Calculated properties

Formula, Symmetry, Case, Method, Remark, Result, experimental value
tetragonal SrHfCoAs₂, I-4m2, -, PET-OMat-S (machine-learned potential), -, bulk modulus 64 GPa, -
rhombohedral In₂Au₃Sb₅, R3m, -, PBEsol, -, density 7.726 g/cm³; mean distance to the nearest neighbour 2.685 Å; lattice constant a 4.467 Å; lattice constant c 53.33 Å; mean distance from the Au site to its 4 nearest neighbours 2.661 Å, -
orthorhombic Ga₂BN₂P, Imm2, -, PET-MAD-S 1.6+D3(BJ) (machine-learned potential), -, volume 11.4 Å³ per atom, -
LiScBr4, P2/m, -, TASK, doubtful, mean electron effective mass 1.64 electron masses, -
In4P3Sb, Amm2, -0.75% biaxial strain in the (100) plane, HSE06, -, theoretical smallest direct gap 0.229 eV, -
rhombohedral PdIn, R-3m, -, LDA, -, volume 16.5 Å³ per atom, -
hexagonal Nb₃C₂P, P6₃/mmc, -, PBEsol, -, lowest optical phonon at the zone centre (negative if imaginary) 93.27 cm⁻¹; resistivity from phonons at 300 K (in the basal plane) 74.74 μΩ cm; resistivity from phonons at 300 K (along c) 42.42 μΩ cm; electron-phonon coupling constant λ 0.995; electrons' mean free path at 300 K 2.220 nm, -
trigonal ZrSSe, P-3m1, -, rVV10, -, theoretical smallest direct gap 1.168 eV, -
orthorhombic CsMgAgS₂, Cmme, -1.5% biaxial strain in the (010) plane, HSE06, -, lattice constant a 6.194 Å; lattice constant b 14.50 Å; lattice constant c 6.169 Å; density 3.946 g/cm³; mean distance to the nearest neighbour 2.630 Å; shortest distance from S to its first shell of neighbours 2.372 Å, -
orthorhombic Zr₆Cr₃Ir₂Pt, Cmmm, -, r²SCAN, -, formation energy -0.42 eV per atom, -
La3In2, Immm, -, PET-OMAD-S (machine-learned potential), -, volume 30.2 Å³ per atom, -
SrRu2GeAs, I4mm, +1% biaxial strain in the (001) plane, r²SCAN, without LO-TO splitting, highest zone-center phonon frequency 272 cm⁻¹, -
rhombohedral La₂GaCoO₆, R-3, on the lattice of La2InGaO6, r2SCAN-L, doubtful: the cell isn't fully relaxed, density of states within about 0.2 eV of the Fermi level 0.241 states/eV per atom; spin polarisation near the Fermi level 96.92 %; largest spin moment on one atom 1.915 μB, -
beta-V₂O₅, -, -1.2% uniaxial strain along [100], HSEsol, -, theoretical band gap 2.84 eV, unstrained V2O5 (Pmmn): band gap 2.34 eV
monoclinic SiBr₂Cl, C2/m, at 2 GPa, BEEF-vdW, without LO-TO splitting, highest zone-center phonon frequency 580 cm⁻¹, -
orthorhombic Cs₃H₂F, Fmmm, -, r2SCAN+D3(BJ)-ATM, -, volume 29.4 Å³ per atom, -